{"compound": "otherwise Cl-covered Si(001)-2×1", "system": "reaction SiH2Cl2(g) → SiH2Cl* + Cl* (dissociative adsorption) at the two atoms of one dimer (bare Si and bare Si), 2.36 nm² cell", "method": "HSE06-D3(BJ)//r2SCAN+rVV10 with a CCSD(T) cluster correction", "remark": "r2SCAN+rVV10 missed its lab check on barriers", "E_a from the adsorbed state [eV]": 0.24, "E_TS relative to separated reactants [eV]": -0.43, "ΔE‡_rev [eV]": 1.88, "overall energy barrier (largest rise from any state to a later one) [eV]": 0.24}
{"compound": "amorphous SiO2 with 4.1 OH/nm²", "system": "reaction O-H* + SiMe3(NEt2) → O-SiMe2(NEt2)* + CH4 (first ligand exchange), slab model with a 1.45 nm² lateral cell", "method": "ωB97M-V//r2SCAN+rVV10", "remark": "r2SCAN+rVV10 missed its lab check on barriers; one patch of a glass that a learned potential made", "E_a from the adsorbed state [eV]": 1.64, "E_TS relative to separated reactants [eV]": 0.59, "activation energy of the reverse reaction starting from the adsorbed products [eV]": 2.59, "energetic span δE, max(E_j − E_i) with state j after state i, desorption included [eV]": 1.64}
{"compound": "Si0.5Ge0.5(100)-(2×1), with one Cl on each dimer atom", "system": "etch step (*Si)SiCl3 + *Ge-Cl → *Si-*Ge + SiCl4(g) (SiCl4 leaving, with a neighbour's Cl; once the site has reacted with 2 Cl2), 1.22 nm² cell", "method": "HSE06-D3(BJ)//r2SCAN+rVV10", "remark": "r2SCAN+rVV10 missed its lab check on barriers; includes the strain of a crowded layer; one random arrangement of the alloy", "activation barrier [eV]": 0.53}